DFT results

We ran rev-vdW-DF2 on the reaction HCOOH* → COOH* + H* on Mo(110) precovered with 5.3 I per nm² (1.12 nm² cell) (remark: this method missed its lab check on clean surfaces' barriers; the barrier may be too high, as the path starts above the reactants' lowest state; the layer rearranges into a higher form than its reference, and a lower one may exist; any barrier to entering the layer is left out) and found that its ETS relative to the gas-phase reactant is -0.49 eV.